| Crystal | Space group | Theory | Result |
|---|---|---|---|
| CsDyZnS3 | Cmcm | r2SCAN+rVV10 | electron DOS mass mde 0.87 m₀; effective conduction band density of states (300 K) 2e+19 cm^-3; energy difference between the first and second conduction bands 0.28 eV; effective mass of holes 0.91 m₀; mdh* 1.6 m₀; Nv at 300 K 5.1e+19 cm^-3 |
| cubic Ni3B7O13Cl | F-43c | r2SCAN+U | electron DOS mass mde 41 m₀; effective conduction band density of states (300 K) 6.5e+21 cm^-3; spacing of the two lowest conduction bands in the spin channel of the CBM 0.00 eV; effective mass of holes 9.8 m₀; mdh* 14 m₀; Nv at 300 K 1.4e+21 cm^-3 |